Al [Fm-3m], Ti-P pair (Ti on Al's site and P on Al's site), 108-site supercell, 2.57 Å apart, on lattice sites 2.82 Å apart, sharing 4 host neighbours | r²SCAN | nearest P–Al separation: 2.72 Å | offset Δr(P) from the lattice site: 0.21 Å
P substituting for Sc at the Σ11 (113)[1-10] symmetric tilt grain boundary in L12 Al3Sc, 0.9 at/nm² of solute | r²SCAN | nearest-neighbour P–Al spacing (minimum): 2.36 Å | nearest-neighbour P–Sc spacing (minimum): 2.68 Å | net atomic charge of the P solute from Bader analysis: -2.44 e | additional expansion perpendicular to the boundary plane vs. the clean boundary: -0.05 Å